Simulation summary

crystal; symmetry; functional; remark; result
Se5S3; P1; OFR2; -; m_h* (harmonic average over directions) 0.867 m_0
trigonal BaSr₂O₃; No. 164; LDA; doubtful; m_h* (harmonic average over directions) 1.091 m_0
monoclinic Cd₃Ga₃Sb₃SeS₂; No. 8; r²SCAN; -; "m_h* (harmonic average over directions) 0.118 m_0; highest Γ-point phonon frequency of the simulation cell 300.1 cm-1; E_mix (ref. CdGaSbSe and CdGaSbS, both R3m) -0.168 meV/atom"
monoclinic K₂InBr₅; No. 5; PBEsol; doubtful; m_h* (harmonic average over directions) 2.864 m_0
monoclinic MgZnSe₂; No. 8; r2SCAN+D3(BJ)-ATM; -; m_h* (harmonic average over directions) 0.420 m_0
triclinic Hg₂I₄BrCl; No. 1; r²SCAN; doubtful; m_h* (harmonic average over directions) 2.034 m_0
cubic LiHfRhGe; No. 216; MS1; doubtful; m_h* (harmonic average over directions) 0.827 m_0
trigonal SrHfAs₂O₈; No. 164; TM; -; m_h* (harmonic average over directions) 2.459 m_0
rhombohedral BaMgBiBr; No. 166; r²SCAN; -; m_h* (harmonic average over directions) 0.387 m_0
Cd2SrBr6; P-62m; AM05; doubtful; m_h* (harmonic average over directions) 1.522 m_0
orthorhombic ScIn₂AlN₄; No. 65; PBEsol; doubtful; m_h* (harmonic average over directions) 0.594 m_0
trigonal CoAg₃C₆P₆; No. 162; MGGAC; -; m_h* (harmonic average over directions) 1.867 m_0
tetragonal Cd₃ZnSe₄; No. 115; PBEsol; -; "m_h* (harmonic average over directions) 0.151 m_0; modulus of rigidity (Hill average) 17.82 GPa; E_VRH 48.26 GPa; elastic stiffness constant C11 83.64 GPa; elastic stiffness constant C12 32.83 GPa"
monoclinic Mg₃Zn₃S₂Te₄; No. 8; PBEsol; doubtful; m_h* (harmonic average over directions) 0.502 m_0
monoclinic Zn₇Se₄S₂Te; No. 8; r2SCAN+D3(BJ)-ATM; -; "m_h* (harmonic average over directions) 0.372 m_0; E_mix (ref. Zn₇Se₆Te and Zn₇S₆Te, both Imm2) 3.213 meV/atom"
triclinic AuInSe₂; No. 1; LDA; -; m_h* (harmonic average over directions) 1.074 m_0
monoclinic Cs₂KNa₃F₆; No. 5; PBEsol; doubtful; m_h* (harmonic average over directions) 2.275 m_0
Na2ZnGeCl6; R3; PBEsol; -; "m_h* (harmonic average over directions) 4.301 m_0; modulus of rigidity (Hill average) 6.05 GPa; E_VRH 15.94 GPa; elastic stiffness constant C11 28.25 GPa; elastic stiffness constant C12 13.10 GPa"
InSb2O4Br; P4/mmm; EV93; -; m_h* (harmonic average over directions) 0.812 m_0
monoclinic Li₂Ga₂SeS₃; No. 5; TASK; -; m_h* (harmonic average over directions) 0.696 m_0
monoclinic CuAlSeTe; No. 9; r2SCAN+SOC; -; m_h* (harmonic average over directions) 0.322 m_0
monoclinic LuBrI₂; No. 11; vdW-DF-cx; doubtful: it relaxed to a cell whose proportions differ from the given one's by over 8%; m_h* (harmonic average over directions) 1.043 m_0
monoclinic CsRb₂K₂H₅; No. 12; PBEsol; doubtful; m_h* (harmonic average over directions) 0.828 m_0
rhombohedral RbLi₂As; No. 166; PBEsol+D3(BJ); -; m_h* (harmonic average over directions) 0.318 m_0